HfCp(NMe2)3 adsorbed on W(110), with half a layer of O in threefold hollows (2×1), coverage 0.88 × 10¹⁴ cm⁻², molecular state | r²SCAN+rVV10 (remark: at best metastable, as a reacted form is lower in r2SCAN+rVV10) | shortest N-W bond length between adsorbate and surface: 2.35 Å | shortest Hf-O bond length between adsorbate and surface: 2.20 Å | maximum change in Hf–N bond length upon adsorption: 0.262 Å | maximum change in Hf–C bond length upon adsorption: 0.100 Å | maximum change in C–N bond length upon adsorption: 0.041 Å